[GW (G0W0 from PBEsol)] cubic BAs (F-43m), at a pressure of 10 GPa: calculated energy gap = 1.7 eV; vs expt.: BAs (zincblende, F-43m) at ambient pressure: band gap = 1.82 eV
[HSE06@PBE] HfSnS4 (I-4): calculated energy gap = 2.5 eV